First-principles data

## RbAlPH in P6₃mc
GGA-PBEsol results
harmonic average of the effective mass of holes over crystal directions: 0.912 m₀
Voigt–Reuss–Hill shear modulus: 26.03 GPa
VRH Young's modulus: 64.39 GPa
C11: 88.05 GPa
C12: 33.95 GPa